Calculated properties

r²SCAN run on tetragonal Sr₂MgRh₄Sb₃ (space group P4̄m2, #115) finished: shear modulus = 32.5 GPa, Young's modulus = 88.1 GPa, Poisson ratio = 0.35, density = 7.55 g/cm³, hydrostatic bulk modulus = 99.6 GPa, universal anisotropy index = 0.38
r²SCAN run on trigonal Ti₂Se₃ (space group P3̄1c, #163) finished: nearest neighbours (Ti–Se) = 2.58 Å
r2SCAN+rVV10 run on triclinic C₁₀H₄Br₄N₂ (space group P1̄, #2) finished: mean Bader charge (C) = 0.23 e, mean Bader charge (H) = 0.10 e, mean Bader charge (N) = -1.29 e, mean Bader charge (Br) = -0.04 e
r²SCAN run on orthorhombic MgCu₅Zn₇ (space group Imm2, #44) finished: width of hyperbolic range = 0.00 eV, mean interband ε2 from 800 to 2500 nm = 67
r²SCAN run on Chevrel-phase AgMo₆S₈ finished: plasma frequency = 1.72 eV, rms Fermi velocity = 2.03 ×10⁵ m/s, resistivity times mean free path = 35.9 ×10⁻¹⁶ Ω m², lowest plasma frequency = 1.60 eV, highest plasma frequency = 1.94 eV, resistivity times mean free path along best axis = 29.7 ×10⁻¹⁶ Ω m²
r2SCAN shifted to the HSE06 gap run on monoclinic Li₃MnCr₂S₆ (space group C2/m, #12) finished: refractive index at long wavelengths = 2.97, electronic permittivity = 8.79, refractive index at 589 nm = 2.97, birefringence at long wavelengths = 0.466, birefringence at 589 nm = 0.689, onset of direct absorption at 1 per μm = 0.91 eV
HSE06 run on triclinic BaCuHg₂F₈ (space group P1̄, #2) finished: sizes of the largest moments within atomic spheres (Cu) = 0.80 μB
r2SCAN+U shifted to the HSE06 gap run on Ni3(BO3)2 (space group Pnnm) finished: refractive index at 589 nm (along a) = 1.91, refractive index at 589 nm (along b) = 1.88, refractive index at 589 nm (along c) = 1.88